r²SCAN run on orthorhombic Pd₅Cu₆Au (Cmmm, No. 65) finished: permittivity at 633 nm (ε1) = -9.4, permittivity at 633 nm (ε2) = 18
r²SCAN run on hexagonal ThCuSi (P6̄m2, No. 187) finished: permittivity at 633 nm (ε1) = 5.0, permittivity at 633 nm (ε2) = 19
r²SCAN run on Mg2Ni2Ge (Immm) finished: permittivity at 633 nm (ε1) = -3.8, permittivity at 633 nm (ε2) = 12
r²SCAN run on MoBe22 (Fd-3m) finished: permittivity at 633 nm (ε1) = 4.2, permittivity at 633 nm (ε2) = 33